At the r²SCAN+rVV10 level, Ni substituting for Pd in Hf2PdCu2 (space group P4/mbm) (1 in 6) shows a substitution energy of 1.08 eV.

According to r²SCAN+rVV10, a substitutional Al impurity at the In site (site 3 of 3) in In3N7Sc4 (space group Imm2, orthorhombic) (1/6 substitution) has a substitution energy of -2.38 eV.

According to r²SCAN, a substitutional Se impurity at the N site in NTa3Zn2 (space group P4_132, cubic) (1/4 substitution) has a substitution energy of 4.53 eV.

According to GGA-PBEsol, a substitutional Hf impurity at the Zr site (14-fold site) in Ga4Zr5 (space group P6_3/mcm, hexagonal) (1/20 substitution) has a substitution energy of 0.19 eV.

According to r²SCAN, a substitutional Re impurity at the Hg site in Cu2HgS4Si (space group Pmn2_1, orthorhombic) (1/4 substitution) has a substitution energy of 3.03 eV.

According to GGA-PBEsol, a substitutional Sb impurity at the Pt site (6-fold site) in Pt3Se4 (space group I4_1/amd, tetragonal) (1/12 substitution) has a substitution energy of 1.06 eV.

At the N12 level, a substitutional Ni impurity at the Pd site (next to 4 Nb and 8 Pd) in NbPd6Sc (space group P4/mmm, tetragonal) (1/24 substitution) shows a substitution energy of 0.30 eV.

According to BEEF-vdW, a substitutional Ta impurity at the Fe site in iron trigallide (FeGa3) (space group P4_2/mnm, tetragonal) (1/8 substitution) (remark: doubtful: it includes the strain energy of another functional's geometry) has a substitution energy of 1.75 eV.

According to GGA-PBEsol, a substitutional Ga impurity at the Sn site in BiC2Hf4Sn (space group P-6m2, hexagonal) (1/4 substitution) (remark: doubtful) has a substitution energy of 0.12 eV.

According to r²SCAN, a substitutional Ti impurity at the Hf site in CuHfInNi (space group F-43m, cubic) (1/8 substitution) has a substitution energy of 0.30 eV.

According to MACE-MPA-0 (machine-learned potential), a substitutional Ni impurity at the Pt site (10-fold site) in CaGa6Pt4 (space group P-6m2, hexagonal) (1/12 substitution) has a substitution energy of 1.02 eV.

At the GGA-PBEsol level, a substitutional Ta impurity at the Sc site in AlIrSc2 (space group Fm-3m, cubic) (1/16 substitution) shows a substitution energy of 1.16 eV.

According to HSE, a substitutional Sn impurity at the Li site (site 1 of 3) in Li7O6Ta (space group R3, rhombohedral) (1/14 substitution) (remark: doubtful: it includes the strain energy of another functional's geometry) has a substitution energy of 6.23 eV.

According to GGA-PBEsol, a substitutional Sb impurity at the Pb site (site 5 of 5) in Pb5Se2Sn2Te5 (space group Cm, monoclinic) (1/15 substitution) has a substitution energy of 1.14 eV.

At the BEEF-vdW level, Cr substituting for V (next to 4 Ti and 4 V) in TiV2Ir (space group F-43m) (1 in 16) (remark: doubtful: it includes the strain energy of another functional's geometry) shows a substitution energy of 0.05 eV.

According to LDA, Ga substituting for Cd (next to 3 S and 1 Se) in Cd2Zn4S5Se (space group Pm) (1 in 4) (remark: doubtful: it includes the strain energy of another functional's geometry) has a substitution energy of 0.78 eV.

At the r²SCAN+rVV10 level, a substitutional Zn impurity at the Co site (next to 8 Co and 4 Cr) in Co3Cr (space group P4/mmm, tetragonal) (1/24 substitution) (remark: doubtful: it includes the strain energy of another functional's geometry) shows a substitution energy of -0.25 eV.

According to r²SCAN+rVV10, a substitutional Pd impurity at the Rh site in NbNi4Rh (space group F-43m, cubic) (1/4 substitution) (remark: doubtful: it includes the strain energy of another functional's geometry) has a substitution energy of -0.16 eV.

According to SevenNet-l3i5+D3(BJ) (machine-learned potential), Bi substituting for Sn in kesterite Cu2ZnSnSe4 (space group I-4) (1 in 4) has a substitution energy of 0.64 eV.

At the r²SCAN+D3(BJ) level, a substitutional Sn impurity at the In site in CuInMg2Se4 (space group Cm, monoclinic) (1/6 substitution) (remark: doubtful: it includes the strain energy of another functional's geometry) shows a substitution energy of 1.29 eV.

According to r²SCAN+SOC, a substitutional Ga impurity at the Sn site in Ge2SnZr5 (space group Fmmm, orthorhombic) (1/4 substitution) has a substitution energy of 0.41 eV.

According to r²SCAN, Rb substituting for Sr (4-fold site) in SrHfO3 (space group Cmcm) (1 in 8) has a substitution energy of 5.07 eV.

According to optB88-vdW, a substitutional As impurity at the S site (site 1 of 2) in AgAuS4 (space group P2/c, monoclinic) (1/16 substitution) (remark: doubtful: it includes the strain energy of another functional's geometry) has a substitution energy of 0.64 eV.

According to optB86b-vdW, a substitutional S impurity at the As site (site 4 of 4) in Al7As4P3 (space group P1, triclinic) (1/8 substitution) (remark: doubtful: it includes the strain energy of another functional's geometry) has a substitution energy of -0.11 eV.